Computed values

Task: estimate the LAK on r2SCAN geometries result for a Zn atom (bonded to 5 O at 2.02 to 2.12 Å) in a-InZnO (In:Zn = 2:1) (no defects, quench #7) (remark: such values missed their lab check; a learned potential made the glass).
Answer: quadrupole coupling C_Q of ⁶⁷Zn 19.0 MHz

Q: What does PBEsol on HSE06 geometries give for Ga on Si's site next to Si on C's site in 4H-SiC (space group P63mc) (4H polytype, charge 0, spin 1/2, on the hexagonal site of Si and the quasi-cubic site of C, about Cs symmetry, nucleus: C with 3 Si at 1.85 to 1.86 Å and 1 Ga at 1.95 Å, 3.28 Å from the atom with the most spin) (remark: a mean over unlike nuclei or directions)?
A: The isotropic ¹³C hyperfine coupling a is 3.20 MHz, the axial ¹³C hyperfine coupling b (A∥ = a + 2b) is 4.30 MHz and the net spin on the atom (in its Voronoi cell) is 0.040 electrons.